DFT results

crystal	space group	case	method	remark	result
Hf<sub>2</sub>PSe	R3m	-	DFT (r2SCAN)	-	DOS within ~0.2 eV of E<sub>F</sub> 0.559 states/eV per atom; Fermi-surface average of v<sub>F</sub> 4.978 10⁵ m/s
MgSc<sub>2</sub>B<sub>6</sub>	-	(10-10)-oriented film, ~14 Å thick ({11-20} of the parent hexagonal lattice)	DFT (r2SCAN)	-	computed energy band gap 0.00 eV
Nb4Pt	C2/m	(100) surface, 13.2 Å film	DFT (r2SCAN)	-	mean nearest-neighbour (NN) spacing 2.719 Å; distance between the top and bottom atomic planes of the slab 11.82 Å; closest atom–atom distance 2.643 Å
Co<sub>3</sub>NiAl<sub>4</sub>	P4/mmm	Cu<sub>Co</sub> defect (site 2 of 2), sublattice concentration 1/12	DFT-PBEsol	-	DOS within ~0.4 eV of E<sub>F</sub> 0.514 states/eV per atom; spin polarisation of the electronic states near the Fermi level 0.74 %; largest atomic spin magnetic moment 0.173 μ_B
La<sub>6</sub>CO<sub>5</sub>	C2/m	-	TM	-	DOS within ~0.4 eV of E<sub>F</sub> 0.368 states/eV per atom
ZnIn<sub>2</sub>MnO<sub>6</sub>	R3	Si<sub>In</sub> defect (site 1 of 2), sublattice concentration 1/8	hybrid DFT (HSE06)	-	computed largest gap near E<sub>F</sub> 2.312 eV; computed occupied-unoccupied gap 0.000 eV; net spin magnetisation per cell 13 μ_B; largest atomic spin magnetic moment 3.342 μ_B
Zn8S3Te5	Pm	Al substituting for Zn (site 6 of 8), 1 in 16	DFT (r2SCAN)	-	substitution energy E<sub>sub</sub> 0.98 eV
Cr12Sn3Si	Fm-3	-	MACE-MPA-0 (machine-learned potential)	-	transverse acoustic velocity v<sub>T</sub> in polycrystalline form 2.865 km/s; elastic Debye temperature θ<sub>D</sub> 405.3 K
(1 0 0)-oriented LaNbPO surface	P4/nmm	10.0 Å thin film	MS0	doubtful: it includes the strain energy of another functional's geometry	E<sub>surf</sub> 1.41 J/m²
Ca<sub>2</sub>SCl<sub>2</sub>	R-3m	-	HSE06+D3	-	a-axis lattice constant 4.059 Å; c-axis lattice parameter 27.54 Å; ρ<sub>calc</sub> 2.322 g/cc; mean nearest-neighbour (NN) spacing 2.757 Å; average layer spacing d<sub>avg</sub> 9.180 Å
GeSiCSn	Pmm2	B substituting for C (next to 4 Sn), 1 in 8	DFT (r2SCAN)	-	DOS within ~0.4 eV of E<sub>F</sub> 0.104 states/eV per atom
YRuZn<sub>2</sub>	I4/mmm	V<sub>Ru</sub>[0] defect, relative to the pure elements, supercell of 32 atoms	hybrid DFT (HSE06)	doubtful: it includes the strain energy of another functional's geometry	formation energy E<sub>f</sub> 1.35 eV
rocksalt SnSe	Fm-3m	Ir<sub>Sn</sub> defect, sublattice concentration 1/16	PBEsol+SOC	-	magnitude of the largest atomic orbital magnetic moment 0.130 μ_B
(11-20)-oriented GaAl<sub>3</sub>As<sub>3</sub>Sb surface	P3m1	8.2 Å thin film	HISS	-	computed energy band gap 2.16 eV
(1 0 0)-oriented LaScRhSi<sub>2</sub> surface	I-4m2	4.2 Å thin film	DFT (LDA)	doubtful: it includes the strain energy of another functional's geometry	E<sub>surf</sub> 1.50 J/m²
Zr4InC2S	P-6m2	(11-20) surface, 6.7 Å film	hybrid DFT (HSE06)	-	work function Φ 3.10 eV
MgTiZn<sub>2</sub>	-	(110)-oriented film, t ≈ 9 Å, outermost Mg atoms replaced with Ag	DFT (r2SCAN)	doubtful	magnetic moment per atom 0.13 Bohr magnetons per atom
(1 1 0)-oriented TiWMoAl surface	F-43m	6.6 Å thin film	rev-vdW-DF2	-	work function Φ 4.73 eV
PuRu<sub>2</sub>Si<sub>2</sub>	I4/mmm	Hf<sub>Pu</sub> defect, sublattice concentration 1/5	DFT-PBEsol	-	a-axis lattice constant 4.090 Å; c-axis lattice parameter 9.576 Å; mean distance between the dopant and its 16 nearest neighbours 3.128 Å; relative change in volume per atom -1.562 %
Na<sub>5</sub>GaGe<sub>2</sub>	P2<sub>1</sub>/m	Cd<sub>Ga</sub> defect, sublattice concentration 1/4	AM05	-	computed occupied-unoccupied gap 0.000 eV
Hf<sub>3</sub>Zr<sub>4</sub>TiN<sub>8</sub>	R-3m	S<sub>N</sub> defect (next to 3 Hf and 3 Zr), sublattice concentration 1/16	SevenNet-0 (machine-learned potential)	-	substitution energy E<sub>sub</sub> 2.17 eV
ZnGaBi	F-43m	N<sub>i</sub>[0] defect, 24-atom host supercell	DFT (r2SCAN)	-	maximum displacement of a host atom from its unrelaxed position 0.941 Å
Cd<sub>3</sub>AsI<sub>3</sub>	Pm	Sn<sub>As</sub> defect, sublattice concentration 1/4	hybrid DFT (HSE06)	doubtful: a hybrid seldom loses a moment, so this one has probably kept a false state from its start	computed largest gap near E<sub>F</sub> 0.832 eV; computed occupied-unoccupied gap 0.000 eV; net spin magnetisation per cell 0.000 μ_B; largest atomic spin magnetic moment 0.000 μ_B
(0 1 0)-oriented Ga<sub>3</sub>Al<sub>2</sub>NP<sub>4</sub> surface	Cm	7.5 Å thin film	HISS	doubtful: it includes the strain energy of another functional's geometry	E<sub>surf</sub> 0.88 J/m²